When a Si atom (bonded to 1 H at 1.47 Å and 3 O at 1.62 to 1.64 Å; 3.6 Å into the amorphous SiO2 from the interface) in a stack of SiO2 on Si(001) under 1.5% biaxial tension is calculated with HSE06 hybrid DFT (remark: one small model of the interface), the ground-state intrinsic atomic orbital charge q_IAO of Si is 1.59 e.